r2SCAN ΔSCF on r2SCAN+rVV10 geometries run on hydroxylated α-Al2O3(0001), with 15.3 bridging OH per nm², O atom (bonded to C and Ti; accepting 2 H bonds from O; one of 4 alike) of intact adsorbed Ti(OMe)4, coverage 0.73 per nm² (remark: its lab check passed, but had no case like this) finished: O 1s BE (vs. E_vac of the adsorbate-free surface, one-point calibration to experiment) = 536.07 eV, O 1s CLS relative to the substrate component = 1.83 eV, ΔBE_initial(O 1s) vs. substrate peak = 1.93 eV, core-hole screening contribution to the O 1s BE shift relative to the substrate signal = -0.10 eV
LAK on r2SCAN geometries run on amorphous Ga-Zn oxide (Ga:Zn = 5:1), Ga atom (bonded to 4 O; 2.37 Å from the defect) at two interstitial H from a split H2 (charge 0; as one H on metal and a hydroxyl; the metals nearest to either H are Ga at 1.6 Å, Ga at 2.4 Å, Ga at 2.5 Å, Zn at 2.8 Å and Ga at 3.0 Å) (remark: such values missed their lab check; a learned potential made the glass) finished: ⁷¹Ga NMR quadrupolar coupling parameter C_Q = 11.8 MHz
r2SCAN+rVV10 run on glassy Zn2SiO4, reaction Si-O + H2 → Si-H + H-O of one molecule with one Si-O bond, at one 1.61 Å bond picked as typical, with the attacked Si bonded to 4 O, and the leaving O to 1 Si and 2 Zn at angles of 118° and 148° to the bond, in the product (remark: a learned potential made the glass; reducing the cations instead may be far more favourable; the attacked bond doesn't fully break) finished: distance of the departing oxygen atom from the attacked silicon atom = 1.88 Å, distance from the molecule-derived attacking H to the attacked Si site = 1.50 Å, internuclear distance r between the attacking and transferred H atoms of the molecule = 3.08 Å, O···H distance (leaving atom to transferred atom) = 0.98 Å
HSE06 + transition-state theory with a kT/h prefactor run on a regular Si-Si bond near the interface of SiO2 on relaxed Si0.5Ge0.5(001), 0.7 Å into the Si0.5Ge0.5 from interface 2, total charge 0, reaction: Si-Si + HF → Si-F + H-Si (remark: one path at one site in one model; not checked against measurements) finished: log10 of the forward rate constant (s⁻¹) from the ZPE-corrected barrier at 125 °C = -5.9, log10 of the forward rate constant (s⁻¹) from the ZPE-corrected barrier at 400 °C = 2.0, base-10 logarithm of the reverse rate constant (s⁻¹) including zero-point energy at 125 °C = -8.0, base-10 logarithm of the reverse rate constant (s⁻¹) including zero-point energy at 400 °C = 0.8
r2SCAN+rVV10 run on galena (PbS), Au substitutional on Pb (AuPb) finished: shortest Au–S separation, defect charge -1 = 2.33 Å, off-center displacement of Au (charge state -1) = 1.42 Å
r2SCAN meta-GGA run on amorphous Ga-Zn oxide (Ga:Zn = 1:1), O atom (bonded to 2 Ga and 1 Zn; 3.71 Å from the defect) at interstitial H (charge -1; as a hydroxyl; nearest metals Zn at 2.2 Å, Zn at 2.3 Å, Ga at 2.4 Å, Ga at 2.5 Å and Zn at 2.6 Å) (remark: not checked against measurements; a learned potential made the glass; metals trap two of the electrons; includes a lasting rearrangement of the glass; without the cell's charged background, about 0.2 eV higher per unit of positive charge; with the core hole its sign may differ) finished: initial-state contribution to the O 1s binding energy shift from the average over O atoms in the defect-free film = 0.69 eV, initial-state contribution to the O 1s binding energy shift, referenced to the same atom with no defect present = 0.31 eV
optB86b-vdW run on bilayer of MoSiGeN4 (N-Ge-N-Mo-N-Si-N from the bottom) on WSi2N4 in AbBcBbA AcCbCcA stacking, sites lettered from the bottom, anions in capitals, strained to a common lattice (remark: not checked against measurements) finished: E − E(AbBcBbA BaAcAaB) = 74.90 meV per unit cell, d_int (distance between the layers' facing atomic planes) = 3.404 Å, potential step ΔV (upper minus lower vacuum) = 549.7 mV
r2SCAN meta-GGA run on amorphous Ga-Zn-O with Ga:Zn = 2:1, Ga atom (bonded to 4 O; 3.85 Å from the defect) at an O vacancy (charge 0; the missing O was bonded to 2 Ga and 1 Zn; nearest metals Ga at 1.7 Å, Zn at 1.7 Å, Ga at 2.4 Å, Ga at 3.2 Å and Ga at 3.5 Å) (remark: such values missed their lab check; a learned potential made the glass) finished: ⁷¹Ga NMR quadrupolar coupling parameter C_Q = -11.7 MHz, EFG asymmetry parameter η = 0.44
r2SCAN ΔSCF on r2SCAN+rVV10 geometries run on pristine Co(0001), surface Co atom (bonded to 9 Co, and to Si of the adsorbate; level with the adsorbate-free surface's top heavy atom) beside reacted SiMe3(NHSiMe3) (split into C5H16NSi2 (on Co) and CH3 (on Co)), coverage 0.68 per nm² (remark: its lab check passed, but had no case like this; its calibration, in a metal, may not carry over; other products may be lower; about the mean of a spin-split line) finished: BE(Co 2p3/2) relative to the Fermi edge with single-line experimental calibration = 778.38 eV
r2SCAN+rVV10 run on InF3(01-12) facet, ligand transfer F* + AlCl3 → Cl* + AlFCl2, which hands Cl to a top In atom (originally bonded to 6 F), 1.17 nm² cell (remark: not checked against measurements) finished: energy of the deepest well located, relative to the separated reactants = -3.22 eV, ΔE from the most strongly bound state found to the isolated products = 2.67 eV
r2SCAN+rVV10//rev-vdW-DF2 run on dissociation of adsorbed Rh(acac)(CO)2 into Rh(acac)(CO)* and CO* on rhodium(111) bearing a CH3 precoverage of 6.4 nm⁻², 1.57 nm² cell, acac: acetylacetonate (remark: the same calculation in rev-vdW-DF2 missed its lab check on clean surfaces' barriers; any barrier to entering the layer is left out; the slab's lower magnetic state isn't used) finished: transition-state energy referenced to the vapour-phase reactant = -2.70 eV
r2SCAN meta-GGA run on amorphous Ga-Zn oxide (Ga:Zn = 1:5), Ga atom (bonded to 4 O; 3.56 Å from the defect) at interstitial H (charge -1; as H on metal; nearest metals Zn at 1.6 Å, Zn at 1.7 Å, Ga at 3.3 Å, Zn at 3.4 Å and Zn at 3.5 Å) (remark: such values missed their lab check; a learned potential made the glass; usually not the lowest form at this charge; includes a lasting rearrangement of the glass) finished: ⁷¹Ga NMR quadrupolar coupling parameter C_Q = 31.9 MHz, EFG asymmetry parameter η = 0.87
r2SCAN+rVV10 run on glassy GeSe, reaction Ge-Se + H2O → Ge-OH + H-Se of one molecule with one Ge-Se bond, at one 2.37 Å bond picked as typical, with the attacked Ge bonded to 2 Se and 2 Ge, and the leaving Se to 2 Ge at an angle of 107° to the bond (remark: a learned potential made the glass; the highest of 2 saddles) finished: change in zero-point energy from the isolated gas molecule and empty glass to the transition state = 0.01 eV
RPBE run on a 3-atom Sn cluster on bare NiAl(110), lowest form found, unreacted with the surface (remark: the same calculation in r2SCAN+rVV10 missed its lab check) finished: cluster binding energy per atom vs. separated adatoms on the surface (positive = bound) = 0.13 eV, energy cost of splitting off one atom as an isolated adatom = 0.19 eV, average energy per atom needed to remove all atoms of the cluster from the surface to vacuum as free atoms = 3.26 eV
r2SCAN meta-GGA run on non-crystalline In–Ga–Zn oxide with [In]:[Ga]:[Zn] = 2:3:1, O atom (bonded to 2 In and 1 Ga; 3.17 Å from the defect) at an O vacancy (charge +2; the missing O was bonded to 1 In and 2 Ga; nearest metals Ga at 2.2 Å, In at 2.2 Å, Ga at 2.8 Å, Zn at 3.0 Å and In at 3.1 Å) (remark: such values missed their lab check; a learned potential made the glass) finished: ¹⁷O C_Q = 5.26 MHz, EFG asymmetry parameter η = 0.21
r2SCAN meta-GGA run on interstitial H at the coincidence interface of Al-terminated θ-CuAl2(001) with N-terminated WC-type TaN(0001), one solute atom per 1.08 nm², matched at 3:15 surface cells, rotated by 15°, TaN strained by 0.1% and -3.7% (remark: this method missed its lab check; an idealized interface, with no sites tried inside the TaN; the fracture surfaces are metastable; the conductor would break within itself first) finished: change in Griffith work of interfacial separation per solute atom (Rice-Wang, negative if embrittling), solute on the CuAl2 fracture surface = -0.23 eV, change in work of separation per unit area, solute on the CuAl2 fracture surface = -0.03 J/m^2